Formula & Symmetry & System & Theory & Substitution energy [eV] \\
\hline
palladium ditelluride & P-3m1, #164 & Pd-site Au, sublattice concentration 1/9 & PET-OMat-S (machine-learned potential) & 0.75 \\